Calculations on B11 ZrAg (001) (P4/nmm) with r2SCAN yield a work function of 4.21 eV.
Calculations on S1 Sc3 Te1 (10-1) (P21/m) with r2SCAN yield a work function of 3.28 eV.
Calculations on the (100) surface of YPtSb (F-43m) with r2SCAN+rVV10 yield a work function of 3.80 eV.
With r2SCAN, we obtain for C1 N2 Zr6 (001) (P42/mnm) a work function of 3.02 eV.
Calculations on C1 N3 Y8 (0001) (R-3m) with r2SCAN yield a work function of 3.84 eV.
With r2SCAN, we obtain for the (301) surface of Sr-Mg-Sn compound SrMg4Sn2 (P42/mnm) a work function of 3.40 eV.
With r2SCAN, we obtain for the (041) surface of Y-Sc-Al compound YScAl (Cmcm) a work function of 3.36 eV.
With r2SCAN, we obtain for the (103) surface of HfTiCu (P4/nmm) a work function of 4.14 eV.
With r2SCAN, we obtain for the (041) surface of Nb-Ru compound Nb5Ru (Cmmm) a work function of 3.64 eV.
With r2SCAN, we obtain for the (11-20) surface of cadmium molybdenum selenide CdMo6Se8 (R-3) a work function of 5.26 eV.
Experiment gives MoC (phase not stated) a work function of 3.8 eV. With r2SCAN, we obtain for the (11-20) surface of γ-MoC (P-6m2) a work function of 4.21 eV.
Calculations on the (11-20) surface of Hf-Zr compound HfZr2 (P6/mmm) with r2SCAN yield a work function of 4.24 eV.
With r2SCAN, we obtain for the (11-20) surface of Sc2Fe3Si (P63/mmc) a work function of 3.81 eV.
Calculations on the (110) surface of titanium germanide Ti2Ge (Pnma) with r2SCAN yield a work function of 3.87 eV.
With r2SCAN, we obtain for the (001) surface of Ca4Ni2CuC5 (C2/m) (no spin) a work function of 1.65 eV.
Calculations on the (01-13) surface of scandium nitride Sc2N (P-3m1) with r2SCAN yield a work function of 3.17 eV.
With r2SCAN, we obtain for the (20-21) surface of Ba-Au compound BaAu5 (P6/mmm) a work function of 3.53 eV.
Calculations on the (102) surface of Ta-Mo-Ir compound Ta2MoIr (P42/mmc) with r2SCAN yield a work function of 4.32 eV.
Calculations on the (20-3) surface of europium zinc arsenide Eu2Zn2As3 (C2/m) with r2SCAN+rVV10 yield a work function of 3.65 eV.
With r2SCAN, we obtain for the (21-30) surface of Ca-Ac-Al compound CaAcAl (P63/mmc) a work function of 2.80 eV.
With r2SCAN, we obtain for the (10-1) surface of Ca-Cu-Ag compound Ca3CuAg (P21/m) a work function of 3.01 eV.
With r2SCAN, we obtain for As1 Ta3 Te3 (21-30) (P63/m) a work function of 4.54 eV.
Calculations on the (110) surface of Sc3SnB (Pm-3m) with r2SCAN+rVV10 yield a work function of 2.57 eV.
Calculations on the (101) surface of niobium gallium boride Nb4GaB (Cmcm) with r2SCAN yield a work function of 4.46 eV.